Simulation summary

We ran r2SCAN+rVV10 on the reaction Si-CH3 + H2O → Si-OH + CH4 of one molecule with one Si-CH3 bond in organosilicate glass (SiCOH) with one methyl group to each Si (modelled as Si22C22O33H66) (at one 1.84 Å bond picked for a low transition state, with the attacked Si bonded to 3 O and 1 C, and the leaving C to 3 H and 1 Si at angles of 111°, 111° and 112° to the bond, with the molecule beside it, before it reacts) (remark: the glass is a bond-switching model) and found that its partial charge of the attacked silicon from Bader analysis is 3.14 e, its QTAIM charge of the leaving C atom is -0.76 e, its Bader charge of the oxygen from the molecule is -1.25 e and its Bader charge q(H) of the transferred atom is 0.61 e.
We ran r2SCAN+rVV10 on the reaction Si-C + NH3 → Si-NH2 + H-C of one molecule with one Si-C bond in hydrogenated a-SiCN containing 21 atom % H (Si46N32C26H28 supercell) (at one 1.91 Å bond picked as typical, with the attacked Si bonded to 2 N and 2 C, and the leaving C to 4 Si at angles of 98°, 118° and 137° to the bond, with the molecule beside it, before it reacts) (remark: the glass is a bond-switching model) and found that its partial charge of the attacked silicon from Bader analysis is 2.79 e, its QTAIM charge of the leaving C atom is -2.70 e, its Bader charge of the nitrogen from the molecule is -1.21 e and its Bader charge q(H) of the transferred atom is 0.41 e.
When the reaction Si-N + NH3 → Si-NH2 + H-N of one molecule with one Si-N bond in hydrogenated a-SiCN containing 39 atom % H (Si36N22C28H54 supercell) (at one 1.77 Å bond picked for a low transition state, with the attacked Si bonded to 2 N and 2 C, and the leaving N to 1 H and 2 Si at angles of 116° and 118° to the bond, in the product) is calculated with r2SCAN+rVV10 (remark: the glass is a bond-switching model), the partial charge of the attacked silicon from Bader analysis is 2.93 e, the QTAIM charge of the leaving N atom is -1.61 e, the Bader charge of the nitrogen from the molecule is -1.57 e and the Bader charge q(H) of the transferred atom is 0.44 e.
When the reaction Si-N + HF → Si-F + H-N of one molecule with one Si-N bond in Si40O40N18C10H14 model of amorphous SiOCN with 11 at.% hydrogen (at one 1.75 Å bond picked for a low product, with the attacked Si bonded to 2 O and 2 N, and the leaving N to 3 Si at angles of 125° and 126° to the bond, in the product) is calculated with r2SCAN+rVV10 (remark: the glass is a bond-switching model), the partial charge of the attacked silicon from Bader analysis is 3.23 e, the QTAIM charge of the leaving N atom is -2.00 e, the Bader charge of the fluorine from the molecule is -0.84 e and the Bader charge q(H) of the transferred atom is 0.47 e.